surface reaction cyclo[CH(O)CH2CH2CHCHCH2CH2CH](ads) → cod(ads) + O(ads) on Ir(100), cod: 1,5-cyclooctadiene | harmonic transition-state theory on RPBE//rev-vdW-DF2 | log10(kf/s⁻¹) at 200 °C 6.6 | log10(kf/s⁻¹) at 300 °C 7.8 | log10(kf/s⁻¹) at 400 °C 8.6 | log10 of the reverse reaction rate per site in s⁻¹ at unit coverages and 300 °C 0.6
the reaction Ru(Me-amd)2(CO)2* → Ru(Me-amd)2(CO)* + CO* on Ru(10-15) precovered with 5.9 NH per nm², 1.69 nm² cell, Me-amd: N,N'-dimethylacetamidinate | harmonic transition-state theory on RPBE//rev-vdW-DF2 (remark: the layer rearranges into a higher form than its reference, and a lower one may exist; the search may have missed a lower arrangement of the layer; may be too fast, as any rise to the separated fragments isn't counted; the reactant is unbound in this method, so this means little) | log10(kf/s⁻¹) at 200 °C 9.0 | log10(kf/s⁻¹) at 300 °C 9.7 | log10(kf/s⁻¹) at 400 °C 10.2
the reaction AlH(CH3)2* → Al(CH3)2* + H* on Al-terminated RuAl(100) precovered with 1.9 PF3 per nm², 1.07 nm² cell | harmonic transition-state theory on optB88-vdW//rev-vdW-DF2 (remark: the same calculation in rev-vdW-DF2 missed its lab check on clean surfaces' barriers; it may split as it lands) | log10(kf/s⁻¹) at 200 °C 4.6 | log10(kf/s⁻¹) at 300 °C 6.2 | log10(kf/s⁻¹) at 400 °C 7.3
the reaction Rh(hfac)(CO)2* → Rh(hfac)(CO)* + CO* on Rh(100), hfac: hexafluoroacetylacetonate | harmonic transition-state theory on RPBE//rev-vdW-DF2 | log10(kf/s⁻¹) at 200 °C 10.9 | log10(kf/s⁻¹) at 300 °C 11.3 | log10(kf/s⁻¹) at 400 °C 11.5 | log10 of the reverse reaction rate per site in s⁻¹ at unit coverages and 300 °C 8.7 | log10 of the reactive uptake coefficient per gas-surface collision at T = 300 °C 0.0
the reaction SiF2I* → SiF2* + I* on Si/Ti-terminated Ti5Si3(0001) | harmonic transition-state theory on r²SCAN+rVV10//rev-vdW-DF2 (remark: the same calculation in rev-vdW-DF2 missed its lab check on barriers; run without spin, with rev-vdW-DF2's change with spin added; the program warned about an electronic state; the barrier may be far too high, as the top wasn't joined to the reactant; no saddle, as the path falls straight to the products) | log10(kf/s⁻¹) at 200 °C 5.0 | log10(kf/s⁻¹) at 300 °C 6.3 | log10(kf/s⁻¹) at 400 °C 7.1 | log10 of the reverse reaction rate per site in s⁻¹ at unit coverages and 300 °C -5.1
the reaction Ni(Cp)* → Ni(cyclo[CCHCHCHCH])* + H* on Al-terminated NiAl(100) | harmonic transition-state theory on optB88-vdW//rev-vdW-DF2 (remark: the same calculation in rev-vdW-DF2 missed its lab check on barriers) | log10(kf/s⁻¹) at 200 °C -1.2 | log10(kf/s⁻¹) at 300 °C 1.2 | log10(kf/s⁻¹) at 400 °C 2.9 | log10 of the reverse reaction rate per site in s⁻¹ at unit coverages and 300 °C 0.6
the reaction Mo(CH2CHCH2)Cp(CO)2* + O* → MoCp(CO)2* + CH2CH(CH2)O* on Mo(321) precovered with 10.8 O per nm², 1.67 nm² cell | harmonic transition-state theory on rev-vdW-DF2 (remark: this method missed its lab check on clean surfaces' barriers; an adsorbed state may be short-lived; it may split as it lands; the barrier may be far too high, as the path may not begin at the reactant's lowest pose; the surface itself rearranges; the program warned about an electronic state; the layer rearranges into a higher form than its reference, and a lower one may exist; the path's real top is probably higher; only an estimate, as no saddle converged; may be too fast, as any rise to the separated fragments isn't counted; further bonds break past the saddle) | 200 °C forward rate constant per site at unit coverages, log10(k/s⁻¹) -34.3 | 300 °C forward rate constant per site at unit coverages, log10(k/s⁻¹) -26.3 | 400 °C forward rate constant per site at unit coverages, log10(k/s⁻¹) -20.6
elementary step AlHI* → AlH* + I* on the Al/Cu-terminated η2-CuAl(001) surface, with cell axes ordered b < c < a | harmonic transition-state theory on rev-vdW-DF2 (remark: this method missed its lab check on barriers) | log10(kf/s⁻¹) at 200 °C 9.6 | log10(kf/s⁻¹) at 300 °C 10.1 | log10(kf/s⁻¹) at 400 °C 10.4 | log10 of the reverse reaction rate per site in s⁻¹ at unit coverages and 300 °C 8.3